DFT results

When an unsupported (110) film with a thickness of 1.17 nm, made of Ta (elemental tantalum) (Im-3m, #229) (slab of 5 atomic layers, ordered N adlayer (6.5 atoms/nm²) on the top surface, 300 K, transport along [001]) is calculated with PBEsol + non-self-consistent spin-orbit coupling on rescaled r²SCAN geometries (remark: not checked against measurements), the ballistic conductance per unit width for a Fermi level shift of -0.2 eV is 22.0 G₀/nm, the ballistic conductance per unit width for a Fermi level shift of -0.1 eV is 22.1 G₀/nm, the ballistic conductance per unit width for a Fermi level shift of +0.1 eV is 19.5 G₀/nm and the ballistic conductance per unit width for a Fermi level shift of +0.2 eV is 18.4 G₀/nm.